First-principles data

gaseous CH2SH, name: sulfanylmethyl radical by binary-encounter-Bethe (BEB) theory on Hartree-Fock orbitals with an ωB97M-V threshold (remark: not checked against measurements) => total EI cross section (8 eV) 0.0543 Å², total EI cross section (10 eV) 0.340 Å², total EI cross section (12 eV) 0.705 Å², total EI cross section (15 eV) 1.47 Å², total EI cross section (20 eV) 2.99 Å², total EI cross section (30 eV) 5.05 Å²
gaseous MoO(OH), name: hydroxooxomolybdenum by binary-encounter-Bethe (BEB) theory on Hartree-Fock orbitals with an ωB97M-V threshold (remark: not checked against measurements; Hartree-Fock's electronic state may differ from DFT's) => total EI cross section (8 eV) 0.000904 Å², total EI cross section (10 eV) 0.240 Å², total EI cross section (12 eV) 0.511 Å², total EI cross section (15 eV) 1.14 Å², total EI cross section (20 eV) 2.73 Å², total EI cross section (30 eV) 4.96 Å²
gaseous MoCpMe(CO), name: carbonyl(cyclopentadienyl)(methyl)molybdenum by binary-encounter-Bethe (BEB) theory on Hartree-Fock orbitals with an ωB97M-V threshold (remark: not checked against measurements; Hartree-Fock's electronic state may differ from DFT's; a ground state's spin is unsure) => total EI cross section (8 eV) 0.131 Å², total EI cross section (10 eV) 0.634 Å², total EI cross section (12 eV) 1.79 Å², total EI cross section (15 eV) 3.75 Å², total EI cross section (20 eV) 7.97 Å², total EI cross section (30 eV) 14.4 Å²
gaseous GaMeI, name: iodo(methyl)gallium by binary-encounter-Bethe (BEB) theory on Hartree-Fock orbitals with an ωB97M-V threshold (remark: not checked against measurements) => total EI cross section (8 eV) 0.0418 Å², total EI cross section (10 eV) 0.370 Å², total EI cross section (12 eV) 1.57 Å², total EI cross section (15 eV) 3.40 Å², total EI cross section (20 eV) 6.22 Å², total EI cross section (30 eV) 9.43 Å²
gaseous Al(NMe3), name: (trimethylamine)aluminium by binary-encounter-Bethe (BEB) theory on Hartree-Fock orbitals with an ωB97M-V threshold (remark: not checked against measurements) => total EI cross section (8 eV) 3.23 Å², total EI cross section (10 eV) 4.82 Å², total EI cross section (12 eV) 6.06 Å², total EI cross section (15 eV) 7.50 Å², total EI cross section (20 eV) 10.1 Å², total EI cross section (30 eV) 13.6 Å²
gaseous Sn(vinyl), name: vinyltin by binary-encounter-Bethe (BEB) theory on Hartree-Fock orbitals with an ωB97M-V threshold (remark: not checked against measurements) => total EI cross section (8 eV) 0.426 Å², total EI cross section (10 eV) 1.20 Å², total EI cross section (12 eV) 2.32 Å², total EI cross section (15 eV) 3.82 Å², total EI cross section (20 eV) 5.97 Å², total EI cross section (30 eV) 8.52 Å²
gaseous AlH(NEt2), name: (diethylamido)hydridoaluminium by binary-encounter-Bethe (BEB) theory on Hartree-Fock orbitals with an ωB97M-V threshold (remark: not checked against measurements) => total EI cross section (8 eV) 0.218 Å², total EI cross section (10 eV) 0.781 Å², total EI cross section (12 eV) 1.47 Å², total EI cross section (15 eV) 3.05 Å², total EI cross section (20 eV) 6.68 Å², total EI cross section (30 eV) 11.8 Å²
gaseous Mn(CO)4, name: tetracarbonylmanganese by binary-encounter-Bethe (BEB) theory on Hartree-Fock orbitals with an ωB97M-V threshold (remark: not checked against measurements; its ionization threshold is unsure; Hartree-Fock's electronic state may differ from DFT's; a ground state's spin is unsure) => total EI cross section (8 eV) 0.124 Å², total EI cross section (10 eV) 0.589 Å², total EI cross section (12 eV) 1.06 Å², total EI cross section (15 eV) 1.63 Å², total EI cross section (20 eV) 3.17 Å², total EI cross section (30 eV) 7.09 Å²
gaseous MoCp(CO)(NO), name: carbonyl(cyclopentadienyl)(nitrosyl)molybdenum by binary-encounter-Bethe (BEB) theory on Hartree-Fock orbitals with an ωB97M-V threshold (remark: not checked against measurements; its ionization threshold is unsure; Hartree-Fock's electronic state may differ from DFT's) => total EI cross section (8 eV) 0.181 Å², total EI cross section (10 eV) 1.01 Å², total EI cross section (12 eV) 2.35 Å², total EI cross section (15 eV) 4.23 Å², total EI cross section (20 eV) 7.97 Å², total EI cross section (30 eV) 14.2 Å²
gaseous CoCp(CNMe), name: (cyclopentadienyl)(methyl isocyanide)cobalt by binary-encounter-Bethe (BEB) theory on Hartree-Fock orbitals with an ωB97M-V threshold (remark: not checked against measurements; Hartree-Fock's electronic state may differ from DFT's) => total EI cross section (8 eV) 0.282 Å², total EI cross section (10 eV) 1.03 Å², total EI cross section (12 eV) 2.01 Å², total EI cross section (15 eV) 3.73 Å², total EI cross section (20 eV) 7.40 Å², total EI cross section (30 eV) 13.2 Å²
gaseous Mo(NtBu)2(NMe2), name: bis(tert-butylimido)(dimethylamido)molybdenum by binary-encounter-Bethe (BEB) theory on Hartree-Fock orbitals with an ωB97M-V threshold (remark: not checked against measurements; Hartree-Fock's electronic state may differ from DFT's) => total EI cross section (8 eV) 0.161 Å², total EI cross section (10 eV) 0.592 Å², total EI cross section (12 eV) 1.62 Å², total EI cross section (15 eV) 4.44 Å², total EI cross section (20 eV) 12.3 Å², total EI cross section (30 eV) 24.1 Å²
gaseous HfMe, name: methylhafnium by binary-encounter-Bethe (BEB) theory on Hartree-Fock orbitals with an ωB97M-V threshold (remark: not checked against measurements; its ionization threshold is unsure; Hartree-Fock's electronic state may differ from DFT's) => total EI cross section (8 eV) 0.702 Å², total EI cross section (10 eV) 1.96 Å², total EI cross section (12 eV) 3.09 Å², total EI cross section (15 eV) 4.55 Å², total EI cross section (20 eV) 6.62 Å², total EI cross section (30 eV) 8.68 Å²